DFT results

- a-SiO2 with an OH site density of 4.1 sites/nm², TaCl5 adsorbed on a full inhibitor layer of (dimethylamino)trimethylsilane (bound by SiMe3(NMe2) + H* → SiC3H9* + C2H7N; 2.8 per nm²), less one molecule per cell,, 1.45 nm² cell: transition-state theory on r2SCAN+rVV10 (remark: not checked against measurements; one patch of a glass that a learned potential made; the slab has a lower form; with estimated vibrations) activation energy for molecular desorption from the Arrhenius equation at 400 °C 0.84 eV, log₁₀ of the Arrhenius prefactor for desorption of the intact molecule, in s⁻¹, at 400 °C 17.6, log10(k_des/s⁻¹) for molecular desorption at 250 °C 9.4, log10(k_des/s⁻¹) for molecular desorption at 400 °C 11.2, log10(k_des/s⁻¹) for molecular desorption at 550 °C 12.4
- a-Si3N4 with 4.3 NH2/nm² and 4.3 NH/nm², methylsilane adsorbed, 1.16 nm² cell: transition-state theory on optB88-vdW//r2SCAN+rVV10 (remark: not checked against measurements; one patch of a glass that a learned potential made; the slab has a lower form) activation energy for molecular desorption from the Arrhenius equation at 250 °C 0.37 eV, log10(k_des/s⁻¹) for molecular desorption at 150 °C 11.3, log10(k_des/s⁻¹) for molecular desorption at 250 °C 12.2, log10(k_des/s⁻¹) for molecular desorption at 350 °C 12.8, log10(k_des/s⁻¹) for molecular desorption at 450 °C 13.1
- clean W(110), bis(ethylcyclopentadienyl)ruthenium adsorbed on a full inhibitor layer of aniline (bound by aniline → C6H6N* + ½ H2; 2.0 per nm²), 1.48 nm² cell: transition-state theory on optB88-vdW//r2SCAN+rVV10 (remark: not checked against measurements; with estimated vibrations) activation energy for molecular desorption from the Arrhenius equation at 250 °C 1.10 eV, log10(k_des/s⁻¹) for molecular desorption at 150 °C 5.2, log10(k_des/s⁻¹) for molecular desorption at 250 °C 7.7, log10(k_des/s⁻¹) for molecular desorption at 350 °C 9.4